DFT results

PBEsol ΔSCF on r2SCAN+rVV10 geometries run on bare (110) face of InAs, surface As atom (bonded to 3 In, and to Mo of the adsorbate; 0.4 Å below the adsorbate-free surface's top heavy atom) beside the adsorbed product of the step MoO2Cl2 → MoO2Cl* + Cl*, θ = 0.64 nm⁻² (remark: its lab check passed, but had no case like this; its calibration, in a metal, may not carry over; the product may have lower forms) finished: core-level As 3d5/2 binding energy (from the vacuum level of the adsorbate-free surface, calibrated to one measured line) = 45.93 eV
HSE06 ΔSCF on r2SCAN+rVV10 geometries run on bare In0.5Ga0.5As(110), surface As atom (bonded to Ga and In, and to N of the adsorbate; 1.2 Å above the adsorbate-free surface's top heavy atom) beside reacted NF3 (split into F2N (on As) and F (on Ga and In)), coverage 0.69 per nm² (remark: its lab check passed, but had no case like this; the alloy is an ordered stand-in; its calibration, in a metal, may not carry over; other products may be lower) finished: core-level As 3d5/2 binding energy (from the vacuum level of the adsorbate-free surface, calibrated to one measured line) = 46.15 eV
HSE06 ΔSCF on r2SCAN+rVV10 geometries run on bare (110) face of GaAs, surface As atom (bonded to 3 Ga, and to W of the adsorbate; 0.3 Å below the adsorbate-free surface's top heavy atom) beside the adsorbed product of the step WF6 → WF5* + F*, θ = 0.74 nm⁻² (remark: its lab check passed, but had no case like this; its calibration, in a metal, may not carry over; the product may have lower forms; less sure, as electrons probably drifted into a level that the hole pulls down) finished: core-level As 3d5/2 binding energy (from the vacuum level of the adsorbate-free surface, calibrated to one measured line) = 46.06 eV